First-principles data

compound	space group	system	method	remark	result	measured
TiSiO4	Cmmm	(100) surface, 9.5 Å film	DFT-PBE	-	theoretical Eg (direct) 0.655 eV	-
ordered AlAs0.25Sb0.75 (11-20) surface	R3m	6.4 Å thick	DFT-HSE06	-	CBM depth below vacuum 4.74 eV	-
InAlO3 (indium aluminum oxide)	R3c	-	DFT (LDA)	-	average volume per atom 10.0 Å3/atom	-
HfTiSSe3	Pm	-	PBE+D3(BJ)	-	E_form -1.29 eV per atom	-
CaBe2CS (11-20) surface	P3m1	5.1 Å thick	PET-OMat-S (machine-learned potential)	-	specific surface energy 0.75 J/m^2	-
pyrite-type PtP2	Pa-3	neutral P vacancy, 24-atom cell, Pt-rich	DFT-PBEsol	-	formation energy 2.65 eV	-
ordered Sn0.125Si0.875C	Pm	neutral point defect V(Si) (site 4 of 7), supercell size: 32 atoms	DFT-r2SCAN	-	mean outward relaxation of the nearest neighbours around the defect 0.254 angstrom; largest displacement of a host atom 0.374 angstrom	-
ordered CdS0.5Se0.5	P3m1	neutral point defect Se(i), 36-atom cell, μi = μi(pure element)	PET-OMAD-S (machine-learned potential)	-	formation energy 1.48 eV	-
Pt2Si (platinum silicide)	I4/mmm	-	DFT-PBEsol	-	N(E) within ~0.2 eV of EF 0.254 states/eV per atom; mean carrier speed at the Fermi energy 10.45 10⁵ m/s	-
A15 Ta (001) surface	-	8.5 Å thick	revPBE	-	theoretical bandgap 0.00 eV	bulk Ta (Im-3m): band gap = 0 eV (a metal, no gap)
TiPtSe2Te2	Pm	sheet, 1 layer	DFT (LDA)	doubtful	electron work function 4.58 eV	-
rutile MoO2 (001) surface	P42/mnm	5.4 Å thick	DFT (LDA)	-	N(E) within ~0.2 eV of EF 0.260 states/eV per atom	-
PbSb2O6-type SrSb2O6	P-31m	neutral point defect Sb(i), supercell size: 27 atoms	DFT-PBEsol	doubtful	total spin magnetic moment of the cell 0.001 Bohr magnetons; maximum site-projected spin moment 0.000 Bohr magnetons	-
CoAg2Cu intermetallic	C2/m	(010) slab, 4.0 Å thick	PW91	-	N(E) within ~0.2 eV of EF 0.848 states/eV per atom; spin polarization near the Fermi level -59.37 %; maximum site-projected spin moment 1.852 Bohr magnetons	-
ordered Sc0.6In0.2Al0.2N	R3m	point defect Hg(Al), 1 of 4 replaced	revPBE	doubtful	total spin magnetic moment of the cell 0.977 Bohr magnetons	-
Si (110) surface	C2/m	slab thickness 13.9 Å, H-passivated	DFT-PBEsol	-	z_max − z_min of the non-H nuclei in the slab 13.27 angstrom; d_min (non-H atoms only) 2.318 angstrom	-
LuYIr6C4 (lutetium yttrium iridium carbide)	P6/mmm	-	RPBE	-	N(E) within ~0.4 eV of EF 0.469 states/eV per atom	-
SnSi2Ge3	I-4m2	-	PET-OMAD-S (machine-learned potential)	-	elastic constant C44 36.90 GPa	-
Pb2Sn2Se3S	-	sheet	DFT-PBEsol	doubtful	CBM depth below vacuum 3.02 eV	-
wurtzite HgTe (10-10) surface	-	4.0 Å thick	DFT-PBEsol	-	ionisation energy 5.04 eV	HgTe (F-43m): ionisation energy = 5.5 eV (photoelectric threshold)
ZrTa2C3 (zirconium tantalum carbide)	P-3m1	point defect Sc(Ta), 1 of 8 replaced	rSCAN	-	N(E) within ~0.4 eV of EF 0.244 states/eV per atom	-
PdCoO2 delafossite	-	-	DFT-PBE	-	E_form -0.86 eV per atom	-
Sb2Te3	R-3m	two-dimensional crystal, 1-layer slab	PBE+D3(BJ)	-	electron band mass 0.10 m_e	-
ordered InSe0.5S0.5	P-3m1	two-dimensional crystal, 1-layer slab	PBEsol+D3	doubtful: it includes the strain energy of another functional's geometry	E_form -0.48 eV per atom	-